Simulation summary

| crystal | method | nearest surface Rh distance from adsorbate C [Å] | nearest surface Rh distance from adsorbate O [Å] | d_max(C-C) within the adsorbate [Å] | longest C–H bond in the adsorbed species [Å] | intramolecular C–O bond length of the adsorbed species [Å] |
|---|---|---|---|---|---|---|
| CCCHCHO adsorbed on the Rh (100) facet | rev-vdW-DF2 | 2.01 | 2.00 | 1.47 | 1.11 | 1.33 |